Calculated properties

cubic BAs [F-43m] by PBEsol → hole mass (harmonic mean over directions) 0.229 m_e